Calculated properties

monoclinic Al<sub>7</sub>ScN<sub>8</sub> (space group Cm), Fe on the Al site, ordered alloy, Wyckoff position 2a, coordinated by 4 N at an average distance of 1.91 Å | r²SCAN | on-site magnetic moment of Fe in the +3 charge state, integrated over the PAW sphere 1.71 μB | on-site magnetic moment of Fe in the +2 charge state, integrated over the PAW sphere 2.62 μB | on-site magnetic moment of Fe in the +1 charge state, integrated over the PAW sphere 3.32 μB | on-site magnetic moment of Fe in the 0 charge state, integrated over the PAW sphere 3.87 μB | on-site magnetic moment of Fe in the -1 charge state, integrated over the PAW sphere 3.41 μB | on-site magnetic moment of Fe in the -2 charge state, integrated over the PAW sphere 2.94 μB
diamond (C), interstitial Fe atom | r²SCAN (remark: a lower state may be missing) | on-site magnetic moment of Fe in the 0 charge state, integrated over the PAW sphere 1.21 μB | on-site magnetic moment of Fe in the -1 charge state, integrated over the PAW sphere 0.59 μB
MgAl2O4 spinel (space group Fd-3m), Fe on Al's site | r²SCAN | on-site magnetic moment of Fe in the 0 charge state, integrated over the PAW sphere 4.13 μB | on-site magnetic moment of Fe in the -1 charge state, integrated over the PAW sphere 3.60 μB